{"compound": "Al8NiPt3", "space_group": "Pm-3m", "method": "HISS", "computed VBM–CBM gap [eV]": 0.00}
{"compound": "CsHgNaSe2", "space_group": "I-4m2", "method": "PBEsol+D3(BJ)", "computed VBM–CBM gap [eV]": 0.52}
{"compound": "Mn2Mo", "space_group": "I4/mmm", "method": "OFR2", "remark": "doubtful", "computed VBM–CBM gap [eV]": 0.00}
{"compound": "RbMg4P2Bi", "space_group": "R-3m", "method": "HSE06 hybrid DFT", "computed VBM–CBM gap [eV]": 1.50}
{"compound": "InLiNbTe4Tl", "space_group": "I222", "method": "PBE0", "computed VBM–CBM gap [eV]": 2.17}
{"compound": "BaCl6KRbSr", "space_group": "R3", "method": "DD-r2SCANH", "computed VBM–CBM gap [eV]": 8.83}
{"compound": "L1₂-ordered AgPt3", "system": "+0.8% uniaxial strain along [001]", "method": "LAK", "computed VBM–CBM gap [eV]": 0.00}
{"compound": "F6FeFr", "space_group": "R-3", "system": "on the lattice of FrOsF6", "method": "HISS", "computed VBM–CBM gap [eV]": 4.96}
{"compound": "AlAs3Ga2", "space_group": "Cmc21", "method": "GW (G0W0@r2SCAN)", "computed VBM–CBM gap [eV]": 1.84}
{"compound": "As3GaP4Sb6", "space_group": "R3m", "system": "on the lattice of In6GaP4As3", "method": "HSE06 hybrid DFT", "computed VBM–CBM gap [eV]": 0.00}
{"compound": "wurtzite zinc monosulfide", "space_group": "P63mc", "system": "-1% biaxial strain in the (10-10) plane", "method": "HSE06 hybrid DFT", "computed VBM–CBM gap [eV]": 3.50, "observed": "unstrained ZnS (2H, P63mc): band gap = 3.91 eV (2 K, gap at Gamma)"}
{"compound": "BeTe2Zn", "space_group": "R3m", "system": "+1.5% biaxial strain in the (0001) plane", "method": "r2SCAN meta-GGA", "computed VBM–CBM gap [eV]": 2.35}
{"compound": "MgCdAl4O8", "space_group": "F-43m", "method": "HISS", "computed VBM–CBM gap [eV]": 6.46}
{"compound": "NbIrZn", "space_group": "Cmcm", "method": "GGA-PBEsol", "computed VBM–CBM gap [eV]": 0.00}
{"compound": "GeMg2P4Sn", "space_group": "I-4", "method": "optB88-vdW", "computed VBM–CBM gap [eV]": 1.58}
{"compound": "Al2GaInN4", "space_group": "C2/m", "system": "at 7.5 GPa", "method": "HSE06 hybrid DFT", "computed VBM–CBM gap [eV]": 3.59}
{"compound": "CoInPt2", "space_group": "P4/mmm", "method": "PBEsol+DMFT", "computed VBM–CBM gap [eV]": 0.00}
{"compound": "CsAlSe2", "space_group": "Ama2", "method": "RS-DDH", "computed VBM–CBM gap [eV]": 4.66}
{"compound": "AgInSe3Zn", "space_group": "P1", "method": "r2SCAN meta-GGA", "computed VBM–CBM gap [eV]": 0.38}
{"compound": "wurtzite indium monoantimonide", "space_group": "P63mc", "system": "+3% shear strain between [0001] and [1-100]", "method": "HSE12", "computed VBM–CBM gap [eV]": 0.58, "observed": "unstrained InSb (cubic, F-43m): band gap = 0.18 eV (300 K)"}
{"compound": "Au4KNb2S8Tl", "space_group": "Pm", "method": "HSE06 hybrid DFT", "computed VBM–CBM gap [eV]": 2.18}
{"compound": "C3Lu2N6", "space_group": "R-3c", "system": "on the lattice of Sc2C3N6", "method": "r2SCAN meta-GGA", "computed VBM–CBM gap [eV]": 4.19}
{"compound": "KHg2AlS4", "space_group": "I222", "method": "r2SCAN+D3(BJ)+SOC", "computed VBM–CBM gap [eV]": 1.89}
{"compound": "PdTi5", "space_group": "Cmmm", "method": "MS-PBEl", "computed VBM–CBM gap [eV]": 0.00}
{"compound": "SbTiZn5", "space_group": "P4/mmm", "method": "GGA-PBEsol", "computed VBM–CBM gap [eV]": 0.00}
{"compound": "BaCuSn", "space_group": "P4/nmm", "method": "r2SCAN+SOC", "computed VBM–CBM gap [eV]": 0.00}
{"compound": "ordered Sn0.5Ge0.5", "space_group": "R-3m", "system": "+1% biaxial strain in the (0001) plane", "method": "GAM", "computed VBM–CBM gap [eV]": 0.00}
{"compound": "VSTe", "space_group": "P-6m2", "method": "r2SCAN+D3(BJ)", "computed VBM–CBM gap [eV]": 0.00}
{"compound": "O6Sb2SnSr", "space_group": "R3", "system": "+4.5% uniaxial strain along [0001], other dimensions held", "method": "evGW@r2SCAN", "computed VBM–CBM gap [eV]": 5.45}
{"compound": "AgCuFe2O4", "space_group": "P-6m2", "method": "optB86b-vdW", "computed VBM–CBM gap [eV]": 0.00}
{"compound": "SbTi3", "space_group": "Pm-3m", "method": "HISS", "computed VBM–CBM gap [eV]": 0.00, "observed": "SbTi3 (phase not stated): band gap = 0 eV (a metal, no gap)"}
{"compound": "CoNb2Ni3", "space_group": "R-3m", "method": "optB88-vdW", "computed VBM–CBM gap [eV]": 0.00}